Be3CdSe2Te2 [C2] by WC (remark: doubtful: it includes the strain energy of another functional's geometry) => energy of mixing from Be2SeTe and Cd2SeTe in the I-42d structure 27.01 meV/atom